Experiment gives VB (Cmcm) a formation enthalpy of -138.49 kJ/mol (298 K). We ran r2SCAN on VB (vanadium monoboride) (Pnma) and found that its energy of formation is -0.91 eV/atom.
When Pt10PbGeP2 (I4/mmm) is calculated with PBEsol, the energy of formation is -0.28 eV/atom.
When WSnS3Se (Imm2) is calculated with r2SCAN, the energy of formation is -0.51 eV/atom.
When RuIrPd intermetallic (P3m1) is calculated with PET-OMAD-S (machine-learned potential), the energy of formation is 0.02 eV/atom.
When AgAuB2O4 (C2) is calculated with BLYP+D3(BJ) (remark: doubtful: it relaxed to a cell whose proportions differ from the given one's by over 8%), the energy of formation is -1.51 eV/atom.
We ran revTPSS on Cs2KMoBrCl5 (I4mm) (remark: doubtful: it includes the strain energy of another functional's geometry) and found that its energy of formation is -1.52 eV/atom.
When Ti4Co16CuNi3 intermetallic (P-43m) is calculated with PBEsol, the energy of formation is -0.12 eV/atom.
When MgPdAu6 (Fmmm) is calculated with PBEsol, the energy of formation is -0.25 eV/atom.